Within PBE+D3(BJ), orthorhombic AlB3N3P in Pmm2, orthorhombic is found to have a heat of formation of -0.53 eV atom⁻¹.

Within PBE, a 2D sheet of Bi3SbTe6 (uniaxial Δa/a_0 = -2.4%, with a the shortest lattice vector) is found to have a calculated direct gap E_g,dir of 1.073 eV.

trigonal Ga4N3As in P3m1, trigonal was studied in r2SCAN+rVV10 (remark: doubtful: it includes the strain energy of another functional's geometry), where its heat of formation equals -0.38 eV atom⁻¹.

Within PET-OMat-S (machine-learned potential), tetragonal Ni2PtPd in I4/mmm, tetragonal is found to have a G_Hill of 76.14 GPa, a Young's modulus (Voigt–Reuss–Hill average) of 202.2 GPa, a single-crystal elastic constant C11 of 272.8 GPa, a single-crystal elastic constant C12 of 155.3 GPa, a single-crystal elastic constant C13 of 165.8 GPa and a single-crystal elastic constant C33 of 239.7 GPa.